Calculated properties

amorphous InGaZnO4, O atom (neighbours Zn at 1.92 Å (which has 4 O), In at 2.08 Å (5 O), In at 2.08 Å (5 O); 3.91 Å from the defect) at an O vacancy (charge 0; the missing O was bonded to 2 In and 2 Zn; nearest metals In at 1.4 Å, Zn at 1.8 Å, In at 2.4 Å, Zn at 2.8 Å and In at 3.8 Å), broadened by 1 eV, energy scale aligned to the experimental peak of ZnO by LAK with a full core hole on r²SCAN geometries (remark: such values missed their lab check; a learned potential made the glass) → O K-edge absorption onset at a cross section of 0.25 Mb 531.25 eV, absorption-weighted mean photon energy ⟨E⟩ at the O K edge from 528 to 548 eV 538.31 eV, location of the 1st of 3 maxima in the O K-edge absorption cross-section 533.0 eV, energy of the 2nd of 3 peaks in the O K-edge XANES 535.0 eV, O K-edge XAS peak energy E_peak (3rd of 3) 539.7 eV
Ag (111) surface, no adsorbates, etch step SF6(g) → 3 F (each on 2 Ag) + SF3 (near the surface, with no covalent bond to it), where the SF3 is held as a cation (SF6 breaking its S-F bond), cell area 1.15 nm² by transition-state theory on RPBE//r²SCAN+rVV10 (remark: not checked against measurements; a structure isn't fully relaxed) → log10 of the rate of passing over the activation barrier in s⁻¹ per available site, gas reactant at 1 Torr, 25 °C -4.8, log10 of the rate of passing over the activation barrier in s⁻¹ per available site, gas reactant at 1 Torr, 250 °C -0.8, log10 of the rate of passing over the activation barrier in s⁻¹ per available site, gas reactant at 1 Torr, 600 °C 1.6
gaseous AlF2(NH2), name: amidodifluoroaluminium by ωB97M-V//ωB97X-D3(BJ) (remark: not checked against measurements) → adiabatic IE 10.21 eV, electron affinity E(optimized neutral) − E(optimized anion) 0.20 eV, vertical electron detachment energy of the anion 1.18 eV
monoclinic HfO2, complex of aluminum replacing hafnium and hydrogen at an interstitial site, charge +1, spin 1/2, about C1 symmetry, nucleus: Hf with 7 O at 2.02 to 2.25 Å, 2.2 Å from the atom with the most spin by PBEsol on HSE06 geometries (remark: a lower, rearranged state exists; the isotropic part lacks core polarization) → isotropic hyperfine coupling constant of ¹⁷⁷Hf -10.3 MHz, dipolar ¹⁷⁷Hf hyperfine coupling constant T (A∥ = a_iso + 2T) 0.63 MHz
amorphous Si3N4 (4.3 NH2 and 4.3 NH per nm²) with WCl5 chemisorbed at a surface N-H site as N-WCl4* after loss of HCl, H2 adsorbed, supercell area of 1.16 nm² by r²SCAN+rVV10 (remark: not checked against measurements; one patch of a glass that a learned potential made; the slab has a lower form) → molecular adsorption energy (negative if bound) -0.08 eV
Mo on S's site in free-standing monolayer MoS2 (2H) under 2% biaxial tension by HSE06 (remark: such sites, shapes and spins missed their lab check) → total magnetic moment (spin only) in charge state +1 1 μB, total magnetic moment (spin only) in charge state 0 2 μB, total magnetic moment (spin only) in charge state -1 3 μB
hydroxylated hexagonal La2O3(0001), with 10.0 OH per nm², surface O atom (bonded to H and 2 La, and to Hf of the adsorbate; donating an H bond to O; 0.1 Å above the adsorbate-free surface's top heavy atom; one of 2 alike) beside the adsorbed product of the step O-H* + HfCl4 → O-HfCl3* + HCl, coverage 0.83 per nm² by r²SCAN on r²SCAN+rVV10 geometries (remark: one of several forms of this termination; the surface is metastable, as it has a lower form; the product may have lower forms; a little less sure, as it converged slowly) → Bader atomic charge q(O) in the core-hole final state, hole charge counted -0.84 e
zinc blende SiGe (F-43m, No. 216), fluorine at an interstitial site, an ordered alloy, charge 0, spin 1/2, about Cs symmetry, nucleus: Si with 4 Ge at 2.38 to 2.40 Å, 5.51 Å from the atom with the most spin by HSE06 (remark: this charge is never the stable one; the isotropic part lacks core polarization) → ²⁹Si isotropic hyperfine coupling constant -34.8 MHz, axial spin-dipolar term b of the ²⁹Si A-tensor (A∥ = a_iso + 2b) -2.54 MHz
bare Ru(0001), reaction Ru(chd)(CO)3 → Ru(chd)(CO)2* + CO* (Ru(chd)(CO)3 = tricarbonyl(1,3-cyclohexadiene)ruthenium) at a full inhibitor layer of bis(dimethylamino)dimethylsilane (bound by SiMe2(NMe2)2 → SiC6H17N2* + ½ H2; 1.9 per nm²), less one molecule per cell,, 1.57 nm² cell, gas at 10 Pa by transition-state theory on r²SCAN+rVV10 (remark: not checked against measurements; an unconfirmed saddle; the product can fall back, so it assumes a further step that takes 1 s; with estimated vibrations) → log10 of the net turnover frequency in s⁻¹ at 150 °C, neglecting competing reactions 2.8, log10 of the net turnover frequency in s⁻¹ at 250 °C, neglecting competing reactions 2.5, log10 of the net turnover frequency in s⁻¹ at 350 °C, neglecting competing reactions 2.3
SiCl4 on the (111) surface of copper by detailed balance with unit sticking on r²SCAN+rVV10//rev-vdW-DF2 (remark: the same calculation in rev-vdW-DF2 missed its lab check on binding energies) → log10 k_des(200 °C) in s⁻¹ 10.7, log10 k_des(300 °C) in s⁻¹ 11.5, log10 k_des(400 °C) in s⁻¹ 12.0
4H-SiC (P63mc) doped with phosphorus to 3.0×10²¹ cm⁻³ (6.25% of the silicon sites), periodic array of neutral dopants, site beside 4 C (quasi-cubic), at the undoped r2SCAN lattice, site symmetry 3m by r2SCAN (remark: not checked against measurements; another form is close in energy, and other methods may prefer it) → Δc/c upon cell relaxation -0.257 %, in-plane lattice strain (⊥ c) on relaxing the cell -0.124 %, (Δa/a)/N_dopant -0.56 Å^3, theoretical Eg(strained) − Eg(unstrained) for the dopant-induced lattice strain alone 0.006 eV
amorphous TiO2 with 4.1 OH per nm², reaction O-H* + TiCl4 → O-TiCl3* + HCl at a full inhibitor layer of bis(dimethylamino)dimethylsilane (bound by SiMe2(NMe2)2 + H* → SiC4H12N* + C2H7N; 2.0 per nm²), 1.46 nm² cell by optB88-vdW//r²SCAN+rVV10 (remark: not checked against measurements; from a constrained structure, not a true saddle; one patch of a glass that a learned potential made; the products lie above the transition state) → transition-state energy relative to the separated reactants -0.37 eV, TS energy on the inhibited surface relative to that on the uninhibited surface, each at its best site 0.62 eV
RhSi (P2_13, No. 198), silicon vacancy defect by PBEsol (remark: the same calculation in r2SCAN missed its lab check on diffusion in compounds) → migration energy 0.81 eV, Q (formation plus migration), stoichiometric crystal at 300 °C 2.13 eV
C2H5* → CH3CH* + H* on the Si-terminated C54-TiSi2(111) surface by rev-vdW-DF2 (remark: this method missed its lab check) → forward barrier Ea,fwd, referenced to the adsorbed reactant 0.88 eV
trivalent silicon defect (bonded to two Si and one O) capped with F near the (001) Si/Al2O3 interface, 0.6 Å into the silicon from its upper (001) interface with Al2O3 (interface 1) by HSE06 (remark: one site in one model; shallow levels aren't counted; a lower structure may be missing) → defect charge stable across the Si bandgap 0.00 e
adsorbed layer of Br atoms on Si-terminated NbSi2(10-12), A = 1.53 nm² by rev-vdW-DF2 (remark: the surface itself rearranges; may be far too high, as forms that rebuild the surface were set aside) → eΦ at an adsorbate coverage of 10.4 per nm² 5.18 eV, adsorbate Bader charge, averaged over the adlayer, at 10.4 adsorbates/nm² -0.52 e
bare Mo(110) slab, reaction PhNMe2 → C8H10N* + H* (by C-H scission; PhNMe2 = N,N-dimethylaniline), supercell area of 1.12 nm² by optB88-vdW//r²SCAN+rVV10 (remark: r2SCAN+rVV10 missed its lab check on barriers) → ΔE‡ (from the adsorbed state) 1.00 eV, transition-state energy relative to the separated reactants -2.04 eV
Al-terminated C2/m CuAl(001) with 8.2 O atoms per nm², deposited at random and annealed, mean of 2 samples, cut with its top layer 0.22 Å above the next (Al) layer, termination variant 1, 146 Å² surface cell, cell with β = 125° by r2SCAN (remark: not checked against measurements; the bare face reconstructs in this cell) → k∥-conserving fraction of electron reflection 0.30, fraction of electrons reflected into a different band 0.59
(101)-oriented α-cristobalite SiO2 with 4.9 × 10¹⁴ surface F atoms/cm², Al atom (bonded to 3 Cl, and to F of the surface) of intact adsorbed AlCl3, surface concentration Γ = 0.61 nm⁻² by r²SCAN on r²SCAN+rVV10 geometries → atoms-in-molecules (AIM) charge on Al in the ground state 2.40 e, Bader atomic charge q(Al) in the core-hole final state, hole charge counted 2.61 e, core-hole-induced increase in the adsorbate's Bader electron count (overestimates CT) 0.08
(2×1)-reconstructed Si(100) surface with each dimer capped by one NH2 and one H and all NH2 on the same side of the row, band of the Si-N stretch of NH2 bonded to Si (mixed with the motion of the slab's own bonds; one mode per cell) at the reacting site before the step N-H* + SiMe3(NMe2) → N-SiMe3* + HNMe2, simulation cell of 1.2 nm² by rev-vdW-DF2 → harmonic vibrational frequency 777 cm-1
gas-phase reaction InH2(CF3) → InH + CHF3 by transition-state theory on PBE0-D3(BJ) (remark: not checked against measurements) → log10 k∞ (s⁻¹) at 200 °C -9.8, log10 k∞ (s⁻¹) at 300 °C -5.8, log10 k∞ (s⁻¹) at 400 °C -2.9
α-Al2O3, complex of magnesium replacing aluminum and hydrogen at an interstitial site, charge 0, C1 symmetry, local vibrational mode: the 3rd highest of 3, a bend or wag of H across its bond to O by r2SCAN → KE(defect H)/KE(mode) 0.81, fraction of the mode's kinetic energy on one O atom 1.00 Å from the defect H atom 0.08, inclination to the c axis of the motion of the hydrogen atom in the defect 68 degrees
gas-phase dissociation SiCpMe → SiCp + CH3 by B2GP-PLYP-D3(BJ)//ωB97X-D3(BJ) (remark: not checked against measurements) → energy required to break the bond at T = 0 K 2.90 eV
gas-phase reaction e + IrO → Ir⁺ + O + 2e by PBE0-D3(BJ)//ωB97X-D3(BJ) (remark: not checked against measurements; a ground state's spin is unsure) → minimum energy thermochemically required for the reaction at 0 K 13.43 eV